When interstitial Be in amorphous Ni50Ta50 (initially placed in the largest voids and relaxed, averaged over sites) is calculated with r²SCAN (remark: a learned potential made the glass), the atomic magnetic moment of Be at the saddle of the minimum-barrier hop is 0 μ_B and the shortest interatomic distance to Be at the saddle point of the minimum-barrier jump is 2.07 angstrom. When interstitial Be in amorphous Ti47N33O20 (initially placed in the largest voids and relaxed, averaged over sites) is calculated with r²SCAN (remark: a learned potential made the glass), the magnetic moment of Be at rest (not at a saddle point) is 0 μ_B and the nearest-neighbour distance from Be at its equilibrium position is 1.60 angstrom.